Relaxed structures from a DFT study of an O vacancy near the interface of GeO2 on Ge(110)

They can include metastable forms and reference structures, such as a clean host or a free molecule. Learned potentials proposed many of the starting structures, and made any amorphous part.

A periodic cell (Ge127H4O70, charge -2), relaxed in r2SCAN:
201
Lattice="11.3532 0 0 0 12.0419 0 -0.2367 0.3268 27.2834" pbc="T T T"
Ge 2.781 2.104 0.675
Ge 2.638 6.131 0.683
Ge 8.46 6.109 0.709
Ge 2.643 10.055 0.788
Ge 8.396 10.104 0.762
Ge 1.349 0.131 0.854
Ge 7.072 0.109 0.889
Ge 8.659 1.923 0.918
Ge 7.251 3.962 0.874
Ge 1.305 4.068 0.851
Ge 1.191 8.098 0.989
Ge 7.042 8.102 0.999
Ge 4.249 2.124 2.692
Ge 4.231 6.095 2.676
Ge 5.577 0.061 2.808
Ge 5.727 4.092 2.817
Ge 9.867 6.095 2.792
Ge 4.16 10.088 2.793
Ge 9.817 10.135 2.801
Ge 0 0.035 2.904
Ge 9.994 2.076 2.929
Ge -0.01 4.115 2.914
Ge 5.63 8.099 2.96
Ge 11.232 8.125 3
Ge 7.007 0.086 4.822
Ge 2.828 2.102 4.754
Ge 2.849 6.095 4.769
Ge 8.472 6.098 4.846
Ge 8.452 10.136 4.84
Ge 1.428 0.07 4.881
Ge 8.466 2.077 4.855
Ge 1.415 4.116 4.89
Ge 7.052 4.098 4.877
Ge 1.393 8.091 4.911
Ge 7.051 8.113 4.946
Ge 2.817 10.093 4.857
Ge 5.63 0.093 6.85
Ge 4.204 2.108 6.822
Ge 4.23 6.118 6.838
Ge 9.903 10.131 6.836
Ge -0.014 0.087 6.875
Ge 9.903 2.094 6.857
Ge -0.022 4.099 6.895
Ge 5.644 4.103 6.881
Ge 9.899 6.105 6.878
Ge -0.033 8.107 6.9
Ge 4.235 10.106 6.874
Ge 5.667 8.102 6.962
Ge 2.787 2.111 8.848
Ge 7.077 12.142 8.833
Ge 8.505 2.104 8.869
Ge 1.365 4.13 8.939
Ge 7.078 4.112 8.88
Ge 2.811 6.108 8.857
Ge 8.515 6.108 8.929
Ge 1.377 8.105 8.901
Ge 2.807 10.11 8.879
Ge 8.503 10.121 8.861
Ge 1.384 12.133 8.896
Ge 7.089 8.115 8.97
Ge 4.22 2.119 10.843
Ge 5.634 12.137 10.813
Ge 9.929 2.146 10.88
Ge 5.646 4.118 10.868
Ge 4.225 6.117 10.882
Ge -0.009 8.11 10.929
Ge 4.268 10.097 10.859
Ge 9.915 10.109 10.871
Ge -0.036 12.136 10.911
Ge -0.011 4.142 11.008
Ge 9.867 6.128 11.017
Ge 5.689 8.088 11.022
Ge 7.163 12.147 12.716
Ge 8.473 2.148 12.84
Ge 2.813 2.093 12.855
Ge 6.965 4.127 12.93
Ge 2.853 6.116 12.925
Ge 1.469 8.143 12.9
Ge 2.922 10.146 12.882
Ge 8.491 10.086 12.866
Ge 1.439 12.103 12.877
Ge 1.39 4.11 13.083
Ge 8.432 6.117 13.075
Ge 6.997 8.15 13.166
Ge 5.867 0.248 14.722
Ge 4.221 2.05 14.839
Ge 9.871 1.986 14.836
Ge -0.017 8.091 14.838
Ge 9.894 10.053 14.845
Ge -0.047 12.027 14.822
Ge 5.473 4.171 14.932
Ge 4.371 10.365 14.877
Ge 9.96 6.064 15.046
Ge 4.172 6.286 15.003
Ge -0.078 3.977 15.159
Ge 5.58 8.278 15.321
O 7.033 0.324 16.118
O 6.807 4.077 16.13
H 9.006 10.015 16.091
O 3.059 1.669 16.16
O 3.218 10.723 16.18
O 2.897 6.193 16.284
O 0.904 8.329 16.365
O 0.793 11.926 16.397
O 9.123 6.414 16.604
Ge 8.472 1.214 16.677
Ge 2.477 12.177 16.779
O 6.153 8.262 17.03
Ge 2.069 7.402 17.244
H 6.343 11.51 17.312
Ge 0.215 3.637 17.599
O 11.169 1.941 17.768
Ge 6.953 3.724 17.829
O 9.226 12.075 17.785
O 8.019 2.368 17.937
O 5.688 11.041 17.876
O 3.114 8.533 18.049
Ge 9.204 5.821 18.243
Ge 6.129 9.44 18.348
O 2.723 0.253 18.498
O 5.433 3.233 18.544
O 10.395 4.591 18.525
O 1.282 6.493 18.512
O 1.661 3.708 18.613
O 7.639 5.11 18.635
Ge 10.422 0.772 18.828
O 7.755 9.345 19.009
Ge 2.055 5.196 19.408
O 3.812 5.328 19.399
O 9.507 7.12 19.386
O 0.109 11.546 19.43
Ge 3.388 8.874 19.746
O 5.093 9.156 19.736
Ge 1.798 11.696 19.844
Ge 4.743 3.964 19.969
Ge 8.271 8.115 20.12
O 9.88 1.708 20.192
O 2.366 10.139 20.368
O 6.904 7.086 20.47
O 3.596 3.021 20.867
O 3.111 7.591 20.883
O 6.075 4.347 21.026
O 1.46 5.345 21.046
O 1.942 0.77 21.175
O 7.564 0.586 21.307
O 4.706 0.497 21.59
O 8.777 8.903 21.605
Ge 8.992 1.528 21.656
Ge 6.638 5.862 21.657
Ge 3.349 1.574 21.803
Ge 1.899 6.826 21.862
O 8.53 3.116 22.145
O 0.46 7.797 22.082
O 6.263 10.345 22.274
Ge 6.234 12.101 22.306
O 5.314 6.49 22.616
O 8.04 5.671 22.698
O 10.04 0.93 22.914
Ge 7.701 9.514 22.859
O -0.046 10.456 22.919
O 2.594 6.379 23.403
O 2.909 1.897 23.46
Ge 8.577 4.198 23.493
Ge 0.183 8.827 23.461
O 8.528 10.753 23.744
Ge 10.119 11.453 23.737
O 6.368 0.771 23.901
O 7.201 8.245 23.926
O 10.185 4.439 24.126
Ge 5.716 7.34 24.072
O 4.556 3.909 24.344
O 10.098 8.332 24.362
O 4.402 8.405 24.541
O 1.538 8.673 24.586
Ge 3.059 3.079 24.74
O 7.433 3.737 24.735
O 1.737 4.235 24.785
Ge 1.996 6.986 24.919
H 3.97 12.278 24.959
O 0.207 2.104 25.143
Ge 0.057 3.857 25.234
Ge 5.919 4.443 25.286
O 6.083 6.177 25.309
Ge 5.438 12.195 25.276
O 0.397 6.332 25.401
O 10.582 11.588 25.401
O 5.958 10.523 25.544
Ge 10.418 7.423 25.834
Ge 4.726 9.36 25.989
Ge 10.885 1.006 26.349
O 3.232 2.28 26.287
O 3.056 6.704 26.269
O 9.043 6.521 26.376
O 3.344 10.271 26.534
O 5.931 0.991 26.717
O 9.333 1.77 26.726
H 9.015 10.408 26.784
O 11.083 4.199 26.928
O 5.696 4.038 26.956
O 10.943 8.516 27.089
O 5.39 8.289 27.172

A periodic cell (Ge127H4O70), relaxed in r2SCAN:
201
Lattice="11.3532 0 0 0 12.0419 0 -0.2367 0.3268 27.2834" pbc="T T T"
Ge 2.751 2.134 0.706
Ge 8.456 6.161 0.715
Ge 1.303 0.168 0.846
Ge 2.623 6.188 0.774
Ge 2.648 10.124 0.784
Ge 8.397 10.152 0.792
Ge 7.083 0.159 0.903
Ge 7.22 4.027 0.88
Ge 1.31 4.108 0.903
Ge 8.629 2.004 0.958
Ge 7.046 8.149 1.026
Ge 1.195 8.165 1.017
Ge 4.235 2.133 2.711
Ge 4.225 6.118 2.729
Ge 5.57 0.082 2.813
Ge 5.7 4.114 2.831
Ge 9.859 6.125 2.806
Ge 4.146 10.116 2.806
Ge 9.808 10.152 2.831
Ge 11.322 0.064 2.913
Ge 11.323 4.144 2.946
Ge 9.977 2.108 2.957
Ge 5.617 8.132 2.983
Ge 11.226 8.154 3.025
Ge 7.002 0.087 4.828
Ge 2.802 2.104 4.761
Ge 2.825 6.107 4.8
Ge 1.401 0.071 4.889
Ge 8.447 2.089 4.871
Ge 1.4 4.117 4.907
Ge 7.034 4.103 4.886
Ge 8.451 6.107 4.851
Ge 1.378 8.101 4.936
Ge 2.796 10.104 4.862
Ge 8.433 10.138 4.858
Ge 7.033 8.115 4.97
Ge 5.611 0.082 6.844
Ge 4.189 2.085 6.809
Ge 4.213 6.099 6.848
Ge 9.878 10.106 6.849
Ge 9.883 2.079 6.866
Ge -0.05 4.093 6.892
Ge 5.621 4.088 6.884
Ge 9.873 6.09 6.878
Ge -0.058 8.092 6.916
Ge 4.21 10.099 6.871
Ge -0.049 12.115 6.88
Ge 5.629 8.098 6.972
Ge 2.759 2.074 8.821
Ge 7.056 12.108 8.826
Ge 8.478 2.071 8.87
Ge 1.349 4.088 8.908
Ge 7.054 4.072 8.883
Ge 2.785 6.08 8.855
Ge 8.476 6.081 8.921
Ge 1.353 8.071 8.916
Ge 2.772 10.083 8.868
Ge 8.463 10.088 8.862
Ge 1.353 12.096 8.899
Ge 7.051 8.074 8.976
Ge 4.19 2.058 10.81
Ge 4.235 10.062 10.84
Ge 5.614 12.092 10.801
Ge 9.903 2.102 10.87
Ge -0.034 4.1 10.943
Ge 5.614 4.058 10.865
Ge 4.197 6.053 10.874
Ge -0.039 8.058 10.94
Ge 9.88 10.047 10.861
Ge -0.087 12.084 10.909
Ge 9.84 6.067 10.988
Ge 5.633 8.046 11.005
Ge 7.156 12.091 12.697
Ge 2.711 2.084 12.767
Ge 8.477 2.092 12.849
Ge 8.449 10.009 12.845
Ge 6.951 4.052 12.918
Ge 2.773 6.006 12.873
Ge 1.437 8.061 12.921
Ge 2.875 10.076 12.856
Ge 1.417 12.043 12.867
Ge 1.241 4.056 13.044
Ge 8.429 6.03 13.065
Ge 6.977 8.045 13.116
Ge 5.826 0.2 14.683
Ge 4.147 1.975 14.723
Ge 11.161 11.982 14.719
Ge 9.942 2.099 14.827
Ge -0.077 7.916 14.849
Ge 9.874 9.913 14.814
Ge 4.334 10.293 14.846
Ge 5.436 4.051 14.909
Ge 9.998 5.811 15.003
Ge 4.089 6.133 14.967
Ge 5.472 8.161 15.207
Ge 0.254 3.921 15.388
H 8.948 9.916 16.03
O 6.993 0.348 16.074
O 2.984 1.57 16.065
O 6.697 3.752 16.148
O 3.046 10.621 16.069
O 2.845 6.012 16.259
O 0.788 8.068 16.422
O 9.027 6.208 16.497
O 0.699 11.861 16.51
Ge 8.464 1.221 16.582
Ge 2.518 12.103 16.766
O 6.153 8.099 16.87
H 6.315 11.41 17.175
Ge 1.952 7.11 17.284
O 9.322 11.911 17.459
O 5.612 10.851 17.58
O 11.175 1.934 17.78
Ge 10.942 0.218 17.933
Ge 6.859 3.517 17.868
O 8.003 2.205 17.986
O 2.982 8.301 18.038
Ge 9.022 5.709 18.157
Ge 6.123 9.301 18.166
O 10.188 4.444 18.41
O 2.748 0.227 18.476
O 1.151 6.158 18.513
O 7.467 4.995 18.573
O 5.384 3.045 18.677
O 7.739 9.265 18.846
Ge 10.867 3.03 19.108
O 3.564 5.05 19.332
O 9.416 7.013 19.263
O 0.211 11.437 19.325
O 1.136 3.427 19.581
O 5.097 9.047 19.557
Ge 1.836 5.02 19.655
Ge 3.407 8.728 19.673
Ge 1.896 11.602 19.857
Ge 4.661 3.88 20.031
Ge 8.233 8.066 20.012
O 10.018 1.964 20.188
O 2.463 10.043 20.327
O 6.863 7.05 20.38
O 3.201 7.485 20.862
O 3.564 3.002 21.043
O 5.977 4.399 21.05
O 2.007 0.64 21.206
O 7.649 0.796 21.257
O 1.387 5.463 21.281
O 8.786 8.858 21.473
Ge 9.077 1.728 21.637
Ge 6.575 5.913 21.646
O 4.78 0.543 21.663
Ge 3.355 1.515 21.904
Ge 1.992 6.93 21.98
O 6.383 10.441 22.114
O 8.61 3.297 22.163
O 0.641 8.015 22.166
Ge 6.37 12.191 22.273
O 5.29 6.627 22.594
O 7.969 5.778 22.713
Ge 7.765 9.545 22.735
O 10.146 1.02 22.809
O 0.102 10.59 23.033
O 2.851 1.851 23.541
Ge 8.566 4.346 23.541
O 2.693 6.504 23.522
Ge 0.292 8.961 23.585
O 8.621 10.8 23.562
Ge 10.165 11.572 23.692
O 6.547 0.789 23.897
O 7.219 8.353 23.87
Ge 5.738 7.444 24.056
O 10.164 4.603 24.196
O 4.544 3.898 24.358
O 10.167 8.409 24.39
O 4.436 8.504 24.578
O 7.413 3.818 24.744
Ge 3.037 3.09 24.774
O 1.75 4.288 24.806
O 1.586 8.757 24.772
H 4.101 0.334 24.893
Ge 2.048 7.058 25.034
O 0.152 2.22 25.153
Ge 0.057 3.981 25.267
Ge 5.888 4.516 25.283
O 6.069 6.251 25.276
Ge 5.558 12.263 25.253
O 10.454 11.726 25.394
O 0.434 6.389 25.457
O 6.032 10.587 25.578
Ge 10.436 7.478 25.86
Ge 4.77 9.458 26.02
O 3.211 2.307 26.332
Ge 10.833 1.114 26.351
O 9.049 6.581 26.389
O 3.093 6.727 26.385
O 3.401 10.393 26.568
O 6.002 1.067 26.709
O 9.307 1.9 26.765
H 9.039 10.435 26.832
O 5.667 4.133 26.961
O 11.097 4.291 26.975
O 10.927 8.553 27.146
O 5.385 8.372 27.217

A periodic cell (Ge127H4O70, charge +2), relaxed in r2SCAN:
201
Lattice="11.3532 0 0 0 12.0419 0 -0.2367 0.3268 27.2834" pbc="T T T"
Ge 2.782 2.098 0.672
Ge 8.454 6.12 0.708
Ge 2.62 6.153 0.708
Ge 1.33 0.138 0.824
Ge 2.643 10.072 0.762
Ge 8.394 10.117 0.76
Ge 7.072 0.127 0.885
Ge 8.657 1.946 0.921
Ge 7.24 3.979 0.865
Ge 1.317 4.068 0.883
Ge 1.179 8.126 0.989
Ge 7.033 8.119 0.998
Ge 4.252 2.121 2.693
Ge 4.226 6.104 2.688
Ge 5.587 0.054 2.814
Ge 5.722 4.09 2.817
Ge 9.861 6.112 2.805
Ge 4.154 10.097 2.781
Ge 9.811 10.139 2.803
Ge -0.004 0.035 2.885
Ge 9.994 2.088 2.935
Ge -0.008 4.118 2.943
Ge 5.634 8.103 2.978
Ge 11.236 8.127 3.015
Ge 2.828 2.09 4.744
Ge 7.014 0.09 4.821
Ge 2.848 6.095 4.78
Ge 2.82 10.087 4.845
Ge 1.413 0.074 4.871
Ge 8.474 2.077 4.853
Ge 1.412 4.121 4.919
Ge 7.043 4.106 4.877
Ge 8.476 6.09 4.856
Ge 1.385 8.104 4.926
Ge 8.457 10.124 4.851
Ge 7.042 8.117 4.967
Ge 5.638 0.082 6.847
Ge 4.202 2.104 6.807
Ge 4.221 6.118 6.843
Ge 9.889 10.126 6.85
Ge 9.899 2.098 6.861
Ge -0.021 4.092 6.921
Ge 5.643 4.089 6.88
Ge 9.887 6.112 6.891
Ge -0.032 8.097 6.918
Ge 4.223 10.119 6.863
Ge -0.019 12.113 6.872
Ge 5.656 8.096 6.984
Ge 2.79 2.085 8.831
Ge 7.071 12.144 8.835
Ge 8.509 2.09 8.872
Ge 7.066 4.107 8.886
Ge 2.808 6.101 8.864
Ge 8.507 6.092 8.939
Ge 1.366 8.113 8.919
Ge 2.805 10.098 8.872
Ge 8.491 10.106 8.881
Ge 1.37 12.127 8.894
Ge 1.372 4.121 8.956
Ge 7.063 8.11 9.002
Ge 4.214 2.106 10.826
Ge 5.644 12.12 10.817
Ge 9.921 2.131 10.883
Ge 5.643 4.094 10.873
Ge 4.207 6.102 10.892
Ge 4.247 10.111 10.855
Ge 9.89 10.11 10.89
Ge -0.034 12.111 10.92
Ge -0.014 4.116 11.012
Ge 9.867 6.124 11.018
Ge -0.013 8.107 10.952
Ge 5.658 8.082 11.044
Ge 7.153 12.15 12.727
Ge 2.811 2.061 12.835
Ge 8.482 2.133 12.847
Ge 6.951 4.109 12.937
Ge 2.805 6.095 12.908
Ge 1.468 8.162 12.913
Ge 2.953 10.137 12.905
Ge 8.473 10.071 12.892
Ge 1.431 12.083 12.888
Ge 1.379 4.077 13.079
Ge 8.424 6.089 13.057
Ge 6.99 8.124 13.16
Ge 5.887 0.261 14.757
Ge 4.198 2.029 14.841
Ge 9.876 1.999 14.842
Ge -0.064 12.027 14.831
Ge 5.456 4.143 14.942
Ge -0.017 8.11 14.853
Ge 9.878 10.06 14.866
Ge 4.404 10.367 14.936
Ge 9.97 6.077 15.017
Ge 4.107 6.229 14.986
Ge -0.073 3.991 15.147
Ge 5.516 8.211 15.285
O 7.038 0.402 16.133
O 2.998 1.657 16.112
O 6.789 4.063 16.115
H 9.003 10.026 16.12
O 3.108 10.722 16.073
O 2.82 6.2 16.232
O 0.87 8.326 16.382
O 0.749 11.924 16.405
O 9.106 6.429 16.538
Ge 8.489 1.265 16.707
Ge 2.437 12.169 16.778
O 6.113 8.044 16.958
Ge 2.044 7.401 17.261
H 6.371 11.373 17.255
O 5.635 10.769 17.484
Ge 0.239 3.646 17.596
O 11.158 1.96 17.718
Ge 6.945 3.756 17.835
O 9.242 12.108 17.78
O 8.051 2.431 17.941
O 3.111 8.532 18.031
Ge 9.197 5.857 18.195
Ge 6.11 9.277 18.244
O 10.376 4.608 18.424
O 2.763 0.231 18.474
O 5.434 3.244 18.539
O 1.276 6.478 18.517
O 1.666 3.716 18.613
O 7.622 5.173 18.582
Ge 10.452 0.796 18.829
O 7.74 9.279 18.87
O 9.526 7.145 19.332
Ge 2.073 5.199 19.429
O 3.824 5.339 19.372
O 0.154 11.573 19.4
Ge 3.396 8.869 19.739
O 5.108 9.131 19.668
Ge 1.836 11.711 19.849
Ge 4.758 3.987 19.974
Ge 8.284 8.133 20.073
O 9.913 1.743 20.178
O 2.406 10.154 20.365
O 6.926 7.108 20.464
O 3.595 3.074 20.882
O 3.13 7.589 20.879
O 6.117 4.365 20.995
O 1.483 5.351 21.065
O 1.976 0.799 21.162
O 7.597 0.64 21.317
O 8.777 8.981 21.523
O 4.742 0.58 21.608
Ge 6.663 5.879 21.648
Ge 9.04 1.563 21.657
Ge 3.362 1.622 21.817
Ge 1.929 6.83 21.882
O 0.499 7.806 22.114
O 8.611 3.157 22.156
O 6.267 10.401 22.256
Ge 6.266 12.156 22.312
O 5.325 6.486 22.608
O 8.054 5.702 22.704
Ge 7.705 9.549 22.805
O 10.094 0.933 22.893
O 0.007 10.46 22.962
O 2.618 6.375 23.43
O 2.89 1.934 23.474
Ge 8.607 4.239 23.501
Ge 0.219 8.83 23.493
O 8.555 10.748 23.725
Ge 10.137 11.46 23.719
O 6.416 0.781 23.931
O 7.21 8.274 23.87
Ge 5.739 7.359 24.046
O 10.192 4.523 24.182
O 4.572 3.918 24.358
O 10.121 8.319 24.376
O 4.417 8.405 24.558
O 7.457 3.768 24.742
O 1.542 8.648 24.658
Ge 3.073 3.101 24.756
O 1.771 4.277 24.878
Ge 2.017 6.961 24.95
H 3.993 12.288 24.951
O 0.203 2.168 25.152
Ge 0.069 3.927 25.269
Ge 5.942 4.479 25.271
O 6.097 6.214 25.311
Ge 5.46 12.201 25.275
O 10.557 11.623 25.403
O 0.42 6.318 25.486
O 5.976 10.532 25.594
Ge 10.428 7.423 25.844
Ge 4.731 9.369 25.989
Ge 10.872 1.046 26.315
O 3.243 2.289 26.311
O 3.07 6.706 26.328
O 9.056 6.52 26.408
O 3.342 10.285 26.531
O 5.912 0.996 26.743
O 9.329 1.799 26.748
H 9.048 10.43 26.808
O 5.706 4.065 26.949
O 11.091 4.201 26.989
O 10.911 8.511 27.132
O 5.343 8.331 27.241

A periodic cell (Ge127H4O70, charge +1, net moment 1 μB), relaxed in r2SCAN:
201
Lattice="11.3532 0 0 0 12.0419 0 -0.2367 0.3268 27.2834" pbc="T T T"
Ge 2.753 2.135 0.708
Ge 8.458 6.163 0.717
Ge 1.303 0.171 0.839
Ge 2.625 6.19 0.78
Ge 2.649 10.127 0.783
Ge 8.403 10.154 0.79
Ge 7.088 0.16 0.904
Ge 7.225 4.028 0.877
Ge 1.315 4.109 0.907
Ge 8.631 2.005 0.96
Ge 1.2 8.168 1.021
Ge 7.051 8.152 1.026
Ge 4.24 2.13 2.71
Ge 4.231 6.117 2.729
Ge 5.573 0.08 2.814
Ge 5.703 4.112 2.827
Ge 9.864 6.124 2.808
Ge 4.149 10.115 2.805
Ge 9.812 10.151 2.831
Ge 11.326 0.062 2.909
Ge 11.325 4.143 2.949
Ge 9.983 2.107 2.958
Ge 5.62 8.131 2.982
Ge 11.229 8.154 3.029
Ge 7.005 0.083 4.828
Ge 2.806 2.1 4.758
Ge 2.829 6.103 4.8
Ge 8.453 6.104 4.849
Ge 1.406 0.067 4.885
Ge 8.449 2.084 4.868
Ge 1.406 4.113 4.908
Ge 7.037 4.099 4.882
Ge 1.382 8.097 4.938
Ge 2.799 10.1 4.861
Ge 8.435 10.135 4.857
Ge 7.037 8.111 4.969
Ge 4.193 2.079 6.806
Ge 4.217 6.094 6.847
Ge 9.882 10.1 6.848
Ge 5.613 12.117 6.842
Ge 9.887 2.072 6.861
Ge -0.05 4.087 6.888
Ge 5.623 4.082 6.88
Ge 9.877 6.086 6.875
Ge -0.055 8.088 6.915
Ge 4.213 10.094 6.871
Ge -0.046 12.108 6.876
Ge 5.632 8.093 6.97
Ge 2.761 2.065 8.816
Ge 7.057 12.096 8.824
Ge 8.475 2.061 8.861
Ge 1.357 4.083 8.901
Ge 7.056 4.065 8.881
Ge 2.787 6.077 8.853
Ge 8.475 6.073 8.915
Ge 1.354 8.066 8.916
Ge 2.774 10.076 8.866
Ge 8.467 10.079 8.861
Ge 1.355 12.088 8.897
Ge 7.053 8.068 8.976
Ge 4.199 2.045 10.799
Ge 4.231 10.05 10.841
Ge 5.616 12.077 10.797
Ge 9.898 2.082 10.864
Ge -0.058 4.088 10.919
Ge 5.615 4.05 10.861
Ge 4.201 6.047 10.869
Ge -0.036 8.057 10.943
Ge 9.875 10.039 10.867
Ge -0.084 12.069 10.91
Ge 9.842 6.071 10.985
Ge 5.635 8.04 11.005
Ge 7.136 12.071 12.707
Ge 2.745 2.042 12.772
Ge 8.445 2.081 12.819
Ge 6.93 4.042 12.93
Ge 2.799 6.02 12.884
Ge 1.442 8.058 12.922
Ge 8.446 9.998 12.853
Ge 2.892 10.065 12.871
Ge 1.422 12.024 12.867
Ge 1.315 4.04 12.97
Ge 8.397 6.025 13.032
Ge 6.955 8.047 13.131
Ge 5.821 0.183 14.704
Ge 4.152 1.963 14.747
Ge 11.193 11.95 14.74
Ge 9.877 1.991 14.815
Ge 9.858 9.918 14.831
Ge 5.432 4.042 14.932
Ge -0.039 7.967 14.874
Ge 4.333 10.278 14.879
Ge 9.928 5.949 15.01
Ge 4.077 6.117 14.995
Ge 0.001 3.941 15.081
Ge 5.463 8.14 15.241
O 6.989 0.331 16.092
O 2.954 1.574 16.06
H 8.954 9.911 16.062
O 3.029 10.625 16.074
O 6.703 3.752 16.159
O 2.785 5.994 16.237
O 8.978 6.246 16.508
O 0.793 8.09 16.457
O 0.693 11.858 16.523
Ge 8.441 1.206 16.625
Ge 2.513 12.106 16.781
O 6.146 8.053 16.897
H 6.308 11.37 17.186
Ge 1.954 7.107 17.304
O 5.597 10.795 17.546
O 9.325 11.912 17.481
O 11.172 1.953 17.744
Ge 6.849 3.524 17.885
Ge 10.943 0.241 17.952
O 7.987 2.206 18.007
O 3.028 8.268 18.036
Ge 9.017 5.719 18.169
Ge 6.123 9.267 18.185
O 10.183 4.438 18.305
O 2.75 0.239 18.486
O 1.14 6.161 18.524
O 7.47 4.996 18.587
O 5.369 3.057 18.678
O 7.747 9.251 18.841
Ge 10.857 3.051 19.076
O 3.556 5.055 19.33
O 9.432 7.009 19.276
O 0.214 11.464 19.34
O 1.118 3.444 19.568
O 5.101 9.046 19.582
Ge 1.833 5.029 19.673
Ge 3.411 8.719 19.681
Ge 1.903 11.607 19.872
Ge 4.651 3.888 20.042
Ge 8.245 8.066 20.025
O 10 1.979 20.144
O 2.448 10.031 20.306
O 6.875 7.044 20.37
O 3.187 7.472 20.858
O 3.544 3.008 21.039
O 5.972 4.405 21.053
O 2.021 0.634 21.224
O 7.652 0.826 21.258
O 1.381 5.461 21.297
O 8.793 8.867 21.477
Ge 9.092 1.744 21.622
Ge 6.575 5.921 21.649
O 4.796 0.57 21.662
Ge 3.363 1.524 21.918
Ge 1.987 6.93 21.995
O 8.661 3.325 22.145
O 6.394 10.46 22.108
O 0.64 8.017 22.178
Ge 6.383 12.209 22.279
O 5.294 6.649 22.587
O 7.972 5.788 22.708
Ge 7.77 9.561 22.738
O 10.177 1.021 22.769
O 0.116 10.592 23.033
Ge 8.58 4.359 23.535
O 2.7 6.507 23.531
O 2.854 1.861 23.551
Ge 0.296 8.967 23.597
O 8.632 10.82 23.551
Ge 10.18 11.586 23.677
O 6.556 0.798 23.905
O 7.224 8.368 23.871
Ge 5.745 7.454 24.056
O 10.168 4.63 24.205
O 4.549 3.906 24.356
O 10.171 8.417 24.401
O 4.441 8.507 24.583
O 7.418 3.815 24.722
Ge 3.043 3.101 24.782
O 1.757 4.3 24.819
O 1.591 8.759 24.783
H 4.106 0.339 24.896
Ge 2.054 7.061 25.044
O 0.146 2.239 25.146
Ge 0.06 4 25.272
Ge 5.9 4.52 25.274
O 6.083 6.254 25.268
Ge 5.562 12.268 25.257
O 10.457 11.743 25.38
O 0.44 6.394 25.469
O 6.038 10.593 25.583
Ge 10.439 7.482 25.867
Ge 4.775 9.463 26.023
Ge 10.835 1.128 26.342
O 3.219 2.315 26.338
O 9.053 6.582 26.395
O 3.1 6.73 26.395
O 3.408 10.398 26.573
O 6.001 1.069 26.717
O 9.308 1.904 26.769
H 9.051 10.44 26.834
O 5.68 4.135 26.953
O 11.099 4.294 26.983
O 5.389 8.376 27.221
O 10.927 8.554 27.158
